Simulation summary

Compound & Space group & System & Functional & Remark & Result \\
\hline
CdHgZnS$_{3}$ & P3m1, no. 156 & Ag$_\text{Cd}$ (site 2 of 2), with 16.7% silver & DFT-r2SCAN & doubtful & total magnetic moment per cell 0.327 Bohr magnetons; largest on-site spin moment 0.048 Bohr magnetons \\
perovskite BaSnO$_{3}$ & - & neutral Vac$_\text{Sn}$, simulation box of 35 atoms & DFT-r2SCAN & - & total magnetic moment per cell 4 Bohr magnetons; largest on-site spin moment 0.420 Bohr magnetons \\
TaIrCo$_{2}$ & P4/mmm, no. 123 & neutral Co$_\text{Ta}$, simulation box of 32 atoms & DFT-r2SCAN & doubtful & total magnetic moment per cell 19.17 Bohr magnetons \\
KO$_{4}$Br & I4$_{1}$/a, no. 88 & Ba$_\text{K}$, site fraction 1/4 & optB88-vdW & - & total magnetic moment per cell 1 Bohr magnetons; largest on-site spin moment 0.350 Bohr magnetons \\
ordered In$_{0.2}$Al$_{0.8}$Sb & Cm, no. 8 & neutral Vac$_\text{Al}$ (site 2 of 4), simulation box of 30 atoms & PBE+D3(BJ) & doubtful & total magnetic moment per cell 0.993 Bohr magnetons \\
In2GaAl2N5 & R3m & Mg substituting for In (site 2 of 2), 1 in 6 & DFT-PBEsol & doubtful & total magnetic moment per cell 0.195 Bohr magnetons; largest on-site spin moment 0.041 Bohr magnetons \\
ordered Mg$_{0.125}$Cd$_{0.375}$Zn$_{0.5}$O & Cm, no. 8 & neutral Vac$_\text{Zn}$ (site 3 of 3), simulation box of 32 atoms & r²SCAN+rVV10 & - & total magnetic moment per cell 1.93 Bohr magnetons; largest on-site spin moment 0.358 Bohr magnetons \\
GaAlO$_{3}$ & R32, no. 155 & Hg$_\text{Al}$, site fraction 1/8 & PBEsol+D3(BJ) & doubtful: a missing or small moment may come from starting with too little spin, or none & total magnetic moment per cell 0.000 Bohr magnetons; largest on-site spin moment 0.000 Bohr magnetons \\
TaNb2Co8Ni & Pmm2 & Mn substituting for Co (site 4 of 8), 6.25% Mn & DFT-PBE & doubtful & total magnetic moment per cell 7.108 Bohr magnetons \\
MgCdZnO$_{3}$ & Cmc2$_{1}$, no. 36 & N$_\text{O}$ (next to 1 Cd, 1 Mg and 2 Zn), with 8.33% nitrogen & DFT-PBE & - & total magnetic moment per cell 0.999 Bohr magnetons \\
ordered RuGe$_{0.25}$Si$_{0.75}$ & R3, no. 146 & neutral Ru$_\text{Ge}$, simulation box of 32 atoms & DFT-r2SCAN & doubtful: the moment doesn't fit the electron count, so bands are partly filled on this k-mesh & total magnetic moment per cell 1.296 Bohr magnetons; largest on-site spin moment 0.546 Bohr magnetons \\
MnHg$_{2}$S$_{3}$ & I$\bar{4}$m2, no. 119 & Bi$_\text{Hg}$, site fraction 1/8 & AM05 & doubtful & total magnetic moment per cell 0.035 Bohr magnetons; largest on-site spin moment 4.137 Bohr magnetons \\
Ta$_{2}$Nb$_{4}$AsP$_{5}$ & Imm2, no. 44 & Zr$_\text{Nb}$ (site 4 of 4), with 12.5% zirconium & DFT-PBEsol & doubtful & total magnetic moment per cell 0.132 Bohr magnetons; largest on-site spin moment 0.017 Bohr magnetons \\
Al$_{2}$B$_{3}$N$_{5}$ & R3m, no. 160 & neutral Vac$_\text{Al}$ (site 2 of 2), simulation box of 40 atoms & DFT-PBEsol & doubtful & total magnetic moment per cell 0.082 Bohr magnetons; largest on-site spin moment 0.022 Bohr magnetons \\
CdCl2 & - & neutral Cl vacancy in a sheet, under +0.8% of biaxial strain in its plane, 36-atom cell & PBE+D4 & - & total magnetic moment per cell 1 Bohr magnetons; largest on-site spin moment 0.245 Bohr magnetons \\
cubic Rb$_{2}$TeBr$_{6}$ & - & neutral Vac$_\text{Br}$, simulation box of 36 atoms & DFT-PBE & - & total magnetic moment per cell 1 Bohr magnetons; largest on-site spin moment 0.278 Bohr magnetons \\
ordered Sn$_{0.2}$Si$_{0.8}$C & R3m, no. 160 & Sb$_\text{Si}$ (site 2 of 4), site fraction 1/12 & DFT-r2SCAN & doubtful & total magnetic moment per cell 0.313 Bohr magnetons; largest on-site spin moment 0.034 Bohr magnetons \\
YScAl4N6 & Cm & S substituting for N (next to 3 Al and 1 Sc), 1 in 18 & DFT-PBE & doubtful & total magnetic moment per cell 0.330 Bohr magnetons; largest on-site spin moment 0.065 Bohr magnetons \\
ordered Si$_{2.5}$Ge$_{0.5}$N$_{4}$ & Pm, no. 6 & neutral Vac$_\text{Si}$ (site 3 of 5), simulation box of 28 atoms & DFT-PBEsol & doubtful: the moment doesn't fit the electron count, so bands are partly filled on this k-mesh & total magnetic moment per cell 3.828 Bohr magnetons; largest on-site spin moment 0.630 Bohr magnetons \\
LiCo$_{3}$O$_{6}$ & C2/m, no. 12 & neutral Vac$_\text{Co}$ (site 1 of 2), simulation box of 30 atoms & WC & - & total magnetic moment per cell 9 Bohr magnetons; largest on-site spin moment 0.842 Bohr magnetons \\
rutile NiF$_{2}$ & - & neutral Vac$_\text{F}$, simulation box of 24 atoms & LDA+U & - & total magnetic moment per cell 0.984 Bohr magnetons; largest on-site spin moment 1.827 Bohr magnetons \\
ordered In$_{0.2}$Ga$_{0.4}$Al$_{0.4}$Sb & Cm, no. 8 & neutral Sb$_\text{Ga}$ (site 1 of 2), simulation box of 30 atoms & DFT (LDA) & - & total magnetic moment per cell 0.000 Bohr magnetons; largest on-site spin moment 0.000 Bohr magnetons \\
ordered Mg$_{0.5}$Zn$_{0.5}$O & Pmn2$_{1}$, no. 31 & N$_\text{O}$ (next to 1 Mg and 3 Zn), biaxial ε$_{∥}$ = +1% on (001) ≡ {100}_tet, 6.25% N & DFT-PBEsol & - & total magnetic moment per cell 0.999 Bohr magnetons; largest on-site spin moment 0.412 Bohr magnetons \\
InAl$_{5}$P$_{6}$ & P3m1, no. 156 & neutral Vac$_\text{P}$ (site 5 of 6), simulation box of 48 atoms & DFT-HSE06 & doubtful & total magnetic moment per cell 0.500 Bohr magnetons; largest on-site spin moment 0.040 Bohr magnetons \\
In2Ga2AlN5 & Imm2 & C substituting for N (next to 2 Al and 2 In), 10% C & mBJ & - & total magnetic moment per cell 1 Bohr magnetons; largest on-site spin moment 0.364 Bohr magnetons \\
ordered Sn$_{0.75}$Ge$_{0.25}$O$_{2}$ & Cmmm, no. 65 & neutral Vac$_\text{Sn}$ (site 1 of 2), simulation box of 24 atoms & DFT-PBE & - & total magnetic moment per cell 3.996 Bohr magnetons; largest on-site spin moment 0.598 Bohr magnetons \\
Na$_{3}$Bi & Fm$\bar{3}$m, no. 225 & neutral Vac$_\text{Na}$ (next to 4 Bi and 4 Na), simulation box of 32 atoms & DFT-PBEsol & doubtful & total magnetic moment per cell 0.498 Bohr magnetons; largest on-site spin moment 0.048 Bohr magnetons \\
Sn$_{2}$PtS$_{5}$Se & P3m1, no. 156 & Fe$_\text{Pt}$, site fraction 1/4 & rev-vdW-DF2 & doubtful & total magnetic moment per cell 2 Bohr magnetons \\
ordered GaSe$_{0.625}$S$_{0.375}$ & P3m1, no. 156 & Si$_\text{Ga}$ (site 5 of 8), with 4.17% silicon & PBE+D3(BJ) & doubtful & total magnetic moment per cell 0.121 Bohr magnetons; largest on-site spin moment 0.004 Bohr magnetons \\
Zn2SnGeO6 & R3 & neutral Sn vacancy, 40-atom cell & DFT-PBE & - & total magnetic moment per cell 4 Bohr magnetons; largest on-site spin moment 0.339 Bohr magnetons \\
GaSc5N6 & P-6m2 & neutral Sc vacancy (site 2 of 3), 36-atom cell & DFT-PBEsol & doubtful & total magnetic moment per cell 0.981 Bohr magnetons \\
Mg$_{2}$Hf$_{3}$O$_{8}$ & P6$_{3}$mc, no. 186 & Cu$_\text{Mg}$ (4-fold site), site fraction 1/4 & DFT-PBEsol & doubtful & total magnetic moment per cell 1 Bohr magnetons; largest on-site spin moment 0.590 Bohr magnetons \\